{"formula": "IrNi(100) surface", "sg": "I41/amd", "case": "slab thickness = 3.6 Å", "xc": "vdW-DF-C09", "remark": "doubtful: it includes the strain energy of another functional's geometry", "surface energy [J/m^2]": 3.46}
{"formula": "Sc3Au2CuZn3", "sg": "P31m", "case": "neutral gold monovacancy, supercell size: 27 atoms", "xc": "BLYP", "density of electronic states g(E) within roughly 0.4 eV on either side of the Fermi level [states/eV per atom]": 0.711}
{"formula": "Ag2TeI4", "sg": "I4/m", "case": "(100) surface, 12.0 Å film", "xc": "N12-SX", "computed lowest direct bandgap [eV]": 1.896}
{"formula": "ordered Sc0.5Al0.5N", "sg": "Pm", "case": "neutral nitrogen monovacancy (site 1 of 8), 32-atom supercell, elemental reference states", "xc": "DFT (r2SCAN)", "E_f [eV]": 5.14}
{"formula": "Sr4SbAsBr2", "sg": "I-4m2", "xc": "SOGGA", "computed band gap Eg [eV]": 0.81}
{"formula": "Zr3SSe5", "sg": "P3m1", "case": "neutral O interstitial, 36-atom cell, from the pure elements", "xc": "r2SCAN+D3(BJ)", "E_f [eV]": -1.51}
{"formula": "Cu2InGaSe2Te2", "sg": "C2", "case": "(100) surface, 14.7 Å film", "xc": "DFT-PBEsol", "ionization energy [eV]": 4.74}
{"formula": "CdZn4O5", "sg": "I4/mmm", "xc": "DFT (r2SCAN)", "volume per atom [Å³/atom]": 10.6}
{"formula": "Ta4Mo3Ir", "sg": "Pmmm", "xc": "DFT-PBEsol", "density of electronic states g(E) within roughly 0.4 eV on either side of the Fermi level [states/eV per atom]": 0.545, "Hill-averaged shear modulus GH [GPa]": 106.1, "aggregate Young's modulus Y (VRH) [GPa]": 280.3, "Poisson's ratio (Voigt–Reuss–Hill average)": 0.321, "longitudinal wave speed cL in a polycrystal [km/s]": 5.103, "aggregate shear-wave velocity VS [km/s]": 2.622}
{"formula": "Sc3RuCo2Ga3", "sg": "P31m", "case": "neutral Ru-on-Ga antisite, 27-atom cell", "xc": "DFT (r2SCAN)", "mean radial shift ⟨Δr⟩ of the defect's first neighbours (negative if inward) [angstrom]": 0.014, "maximum host-atom displacement [angstrom]": 0.136}
{"formula": "Sr2PdZn", "sg": "R3m", "xc": "DFT-PBEsol", "volume per atom [Å³/atom]": 32.1}
{"formula": "RbICl", "sg": "P-1", "case": "cesium replacing rubidium, 1-in-10 replacement", "xc": "hybrid DFT (HSE06)", "computed widest gap in the density of states around EF [eV]": 3.017, "computed E_LUMO − E_HOMO [eV]": 3.017}
{"formula": "LaBiPbSnO6", "sg": "R3", "xc": "vdW-DF", "E_f [eV atom⁻¹]": -1.91}
{"formula": "wurtzite-stannite Cu2CdSnS4", "case": "zinc replacing cadmium, 1-in-4 replacement", "xc": "PBE0", "remark": "doubtful", "computed widest gap in the density of states around EF [eV]": 1.968, "expt.": "undoped Cu2CdSnS4 (stannite, I-42m): band gap = 1.24 eV (300 K, direct, average or recommended value)"}
{"formula": "CoNi3(110) surface", "sg": "P4/mmm", "case": "slab thickness = 3.5 Å", "xc": "optPBE-vdW", "workfunction [eV]": 5.11}
{"formula": "Sr2IrZn(11-20) surface", "sg": "R3m", "case": "slab thickness = 15.1 Å", "xc": "hybrid DFT (HSE06)", "computed band gap Eg [eV]": 0.00}
{"formula": "Hf3Si2", "sg": "P4/mbm", "case": "nickel replacing silicon, 1-in-12 replacement", "xc": "rMS-RPBEl", "remark": "doubtful: it includes the strain energy of another functional's geometry", "substitution energy [eV]": 1.33}
{"formula": "Ti5Cu(100) surface", "sg": "Cmmm", "case": "slab thickness = 8.0 Å", "xc": "DFT (r2SCAN)", "mean nearest-neighbour distance [angstrom]": 2.684, "geometric slab thickness excluding atomic radii [angstrom]": 5.986, "minimum nearest-neighbour distance [angstrom]": 2.629}
{"formula": "Zr2TiS6", "sg": "P-3m1", "case": "nitrogen replacing sulfur (site 2 of 3), 1-in-24 replacement", "xc": "r2SCAN+D3(BJ)", "remark": "doubtful", "substitution energy [eV]": 1.89}
{"formula": "Sr2H3NO6", "sg": "P-62m", "case": "Ba substituting for Sr, 1 in 4", "xc": "PBEsol+D3(BJ)", "remark": "doubtful: it includes the strain energy of another functional's geometry", "substitution energy [eV]": 0.38}
{"formula": "VTa4NbC6", "sg": "P-3m1", "xc": "rev-vdW-DF2", "density of electronic states g(E) within roughly 0.4 eV on either side of the Fermi level [states/eV per atom]": 0.369}
{"formula": "RuIr", "sg": "P-3m1", "xc": "PET-OMAD-S (machine-learned potential)", "E_f [eV atom⁻¹]": -0.01}
{"formula": "roterbärite (CuPdBiSe3)", "case": "(010) surface, slab thickness = 11.9 Å", "xc": "hybrid DFT (HSE06)", "ionization energy [eV]": 5.59}
{"formula": "Cu3Ag2Cd", "sg": "Cmmm", "xc": "DFT-PBEsol", "density of electronic states g(E) within roughly 0.4 eV on either side of the Fermi level [states/eV per atom]": 0.287}
{"formula": "Cu2CrS4", "case": "gold replacing copper in a sheet, 1-in-8 replacement", "xc": "hybrid DFT (HSE06)", "substitution energy [eV]": 1.07}
{"formula": "ordered Sn0.375Si0.625", "sg": "P-4m2", "case": "neutral silicon monovacancy (next to 2 Si and 2 Sn), 32-atom host supercell, Sn-rich regime", "xc": "DFT-PBEsol", "E_f [eV]": 2.25}
{"formula": "ordered TaSe1.5Te0.5", "sg": "P-6m2", "case": "neutral oxygen in an interstitial position, 36-atom supercell, elemental reference states", "xc": "MACE-MPA-0 (machine-learned potential)", "remark": "doubtful: it includes the strain energy of another functional's geometry", "E_f [eV]": -1.29}
{"formula": "GaAl2N2As", "sg": "P3m1", "case": "neutral nitrogen monovacancy (site 1 of 4), supercell size: 48 atoms", "xc": "hybrid DFT (HSE06)", "density of electronic states g(E) within roughly 0.4 eV on either side of the Fermi level [states/eV per atom]": 0.103}
{"formula": "BaCu2Se2(11-20) surface", "sg": "P-3m1", "case": "slab thickness = 4.2 Å", "xc": "hybrid DFT (HSE06)", "mean nearest-neighbour distance [angstrom]": 2.527, "geometric slab thickness excluding atomic radii [angstrom]": 2.295, "minimum nearest-neighbour distance [angstrom]": 2.370}
{"formula": "CsAuTeSe2(001) surface", "sg": "C2/c", "case": "slab thickness = 10.9 Å", "xc": "hybrid DFT (HSE06)", "surface energy [J/m^2]": 0.07}
{"formula": "CsAsH(010) surface", "sg": "C2/m", "case": "slab thickness = 14.1 Å", "xc": "HSEsol", "ionization energy [eV]": 2.87}
{"formula": "ordered ZnW0.5Mo0.5N2", "sg": "P-6m2", "xc": "HISS", "computed lowest direct bandgap [eV]": 2.539}